[rev-vdW-DF2] clean W(110), ordered monolayer of the phosphonic acid C11H25O3P (R-PO(OH)2 → RPO3H* + ½ H2, R = undecyl), areal density 4.72 nm⁻², 1-molecule supercell (remark: not checked against measurements): energy of reaction per attached molecule starting from the unfunctionalised substrate and the gas (negative if downhill) = -3.69 eV, grafting energy per unit area from the vapour onto the ungrafted surface (negative = favourable) = -17.4 eV/nm², work function of the unfunctionalized surface = 5.07 eV
[rev-vdW-DF2] clean Cu(111), ordered monolayer of the phosphonic acid C4H11O3P (R-PO(OH)2 → RPO3H* + ½ H2, R = butyl), areal density 3.64 nm⁻², 1-molecule supercell (remark: not checked against measurements): energy of reaction per attached molecule starting from the unfunctionalised substrate and the gas (negative if downhill) = -1.55 eV, grafting energy per unit area from the vapour onto the ungrafted surface (negative = favourable) = -5.7 eV/nm², work function of the unfunctionalized surface = 5.07 eV
[rev-vdW-DF2] clean monoclinic HfO2(-111), ordered monolayer of the carboxylic acid C11H5F17O2 (R-COOH → RCOO* + H*, R = 1H,1H,2H,2H-perfluorodecyl, H* on a surface anion), areal density 3.44 nm⁻², 3-molecule supercell (remark: not checked against measurements): energy of reaction per attached molecule starting from the unfunctionalised substrate and the gas (negative if downhill) = -2.92 eV, grafting energy per unit area from the vapour onto the ungrafted surface (negative = favourable) = -10.0 eV/nm²
[rev-vdW-DF2] bare Mo(110), ordered monolayer of the thiol C11H24S (R-SH → RS* + ½ H2, R = undecyl), 3.58 molecules per nm², 1 per cell (remark: not checked against measurements): energy of reaction per attached molecule starting from the unfunctionalised substrate and the gas (negative if downhill) = -3.38 eV, grafting energy per unit area from the vapour onto the ungrafted surface (negative = favourable) = -12.1 eV/nm², work function of the unfunctionalized surface = 4.82 eV